According to LAK on r2SCAN geometries, an O atom (bonded to 1 In, 1 Ga and 2 Zn; 2.94 Å from the defect) at interstitial H (charge -1; as H on metal; nearest metals Zn at 1.6 Å, Ga at 2.2 Å, Zn at 2.7 Å, Ga at 2.9 Å and In at 3.0 Å) in amorphous oxide with a metal composition of In:Ga:Zn = 1:3:2 (remark: such values missed their lab check; a learned potential made the glass; usually not the lowest form at this charge) has a quadrupole coupling C_Q of ¹⁷O of 2.65 MHz.

At the LAK on r2SCAN geometries level, an O atom (neighbours Ga at 1.87 Å (which has 4 O), In at 2.09 Å (5 O), In at 2.10 Å (4 O); 2.35 Å from the defect) at an O vacancy (charge 0; the missing O was bonded to 3 In; nearest metals In at 1.7 Å, In at 2.1 Å, In at 2.1 Å, In at 3.1 Å and In at 3.6 Å) in amorphous oxide with a metal composition of In:Ga:Zn = 10:1:1 (remark: such values missed their lab check; a learned potential made the glass) shows a quadrupole coupling C_Q of ¹⁷O of 3.81 MHz and a field-gradient asymmetry η of 0.09.

According to HSE06 on r2SCAN geometries, an O atom (bonded to 1 In, 1 Ga and 1 Zn at 1.83 to 2.14 Å) in amorphous In-Ga-Zn oxide (In:Ga:Zn = 1:2:1) (defect-free, quenched sample 3) (remark: such values missed their lab check; a learned potential made the glass) has a quadrupole coupling C_Q of ¹⁷O of 4.98 MHz.

According to r2SCAN with semicore states, an O atom (bonded to 2 In and 1 Zn at 1.90 to 2.06 Å) in amorphous oxide with a metal composition of In:Ga:Zn = 3:1:2 (defect-free, quenched sample 3) (remark: such values missed their lab check; a learned potential made the glass) has a quadrupole coupling C_Q of ¹⁷O of 5.87 MHz.

According to HSE06 on r2SCAN geometries, an O atom (bonded to 1 Ga and 2 Zn; 3.26 Å from the defect) at an O vacancy (charge +2; the missing O was bonded to 1 Ga and 2 Zn; nearest metals Zn at 1.9 Å, Ga at 2.1 Å, Zn at 2.6 Å, Zn at 2.8 Å and Zn at 3.3 Å) in am-InGaZnO₄ (remark: such values missed their lab check; a learned potential made the glass) has a quadrupole coupling C_Q of ¹⁷O of 4.78 MHz.

According to HSE06 on r2SCAN geometries, an O atom (bonded to 3 Zn; to 4 Zn without the defect; 1.49 Å from the defect) at interstitial H (charge -1; as a hydroxyl; nearest metals Zn at 2.3 Å, Zn at 2.3 Å, Zn at 2.4 Å, Zn at 2.5 Å and Zn at 2.7 Å) in non-crystalline In-Zn oxide of metal composition In:Zn = 1:3 (remark: such values missed their lab check; a learned potential made the glass; it may ionize in a larger cell; metals trap two of the electrons, and in HSE06 such forms are almost never as stable as charge +1; includes a lasting rearrangement of the glass) has a quadrupole coupling C_Q of ¹⁷O of 3.39 MHz.

At the LAK on r2SCAN geometries level, an O atom (bonded to 3 In and 1 Zn; 3.71 Å from the defect) at an O vacancy (charge +2; the missing O was bonded to 4 In; nearest metals In at 2.4 Å, In at 2.4 Å, In at 2.5 Å, In at 2.7 Å and Zn at 3.0 Å) in non-crystalline In-Zn oxide of metal composition In:Zn = 1:2 (remark: such values missed their lab check; a learned potential made the glass; the structure isn't a minimum in HSE06) shows a quadrupole coupling C_Q of ¹⁷O of 2.51 MHz.

At the HSE06 on r2SCAN geometries level, an O atom (bonded to 1 In, 1 Ga and 2 Zn at 1.96 to 2.11 Å) in amorphous oxide with a metal composition of In:Ga:Zn = 2:2:1 (defect-free, quenched sample 7) (remark: such values missed their lab check; a learned potential made the glass) shows a quadrupole coupling C_Q of ¹⁷O of -1.59 MHz.

At the HSE06 on r2SCAN geometries level, an O atom (bonded to 3 In and 1 Ga; 2.75 Å from the defect) at interstitial H (charge -1; as H on metal; nearest metals Ga at 1.7 Å, Ga at 2.2 Å, In at 2.3 Å, In at 2.9 Å and Ga at 3.1 Å) in non-crystalline In-Ga oxide of metal composition In:Ga = 1:1 (remark: such values missed their lab check; a learned potential made the glass; usually not the lowest form at this charge; includes a lasting rearrangement of the glass) shows a quadrupole coupling C_Q of ¹⁷O of -2.81 MHz.

At the LAK on r2SCAN geometries level, an O atom (bonded to 2 In and 2 Zn; 2.96 Å from the defect) at an O vacancy (charge 0; the missing O was bonded to 1 In and 3 Zn; nearest metals In at 1.5 Å, Zn at 1.8 Å, Zn at 1.9 Å, Zn at 2.6 Å and Zn at 3.0 Å) in amorphous oxide with a metal composition of In:Ga:Zn = 5:1:6 (remark: such values missed their lab check; a learned potential made the glass) shows a quadrupole coupling C_Q of ¹⁷O of -2.75 MHz.

According to LAK on r2SCAN geometries, an O atom (bonded to 2 Ga and 1 Zn; 3.96 Å from the defect) at interstitial H (charge +1; as a hydroxyl; nearest metals Ga at 2.2 Å, Ga at 2.3 Å, Ga at 2.6 Å, Ga at 2.8 Å and Ga at 3.4 Å) in amorphous Ga-Zn oxide (Ga:Zn = 2:1) (remark: such values missed their lab check; a learned potential made the glass; the sign means little, as η is near 1) has a quadrupole coupling C_Q of ¹⁷O of -4.98 MHz.

According to DFT (r2SCAN), an O atom (bonded to 1 Ga and 2 Zn; 2.46 Å from the defect) at interstitial H (charge -1; as H on metal; nearest metals Ga at 1.5 Å, Ga at 2.3 Å, Zn at 2.5 Å, Zn at 3.0 Å and Ga at 3.1 Å) in amorphous In-Ga-Zn oxide (In:Ga:Zn = 1:1:4) (remark: such values missed their lab check; a learned potential made the glass; usually not the lowest form at this charge; the sign means little, as η is near 1) has a quadrupole coupling C_Q of ¹⁷O of 3.78 MHz and a field-gradient asymmetry η of 0.97.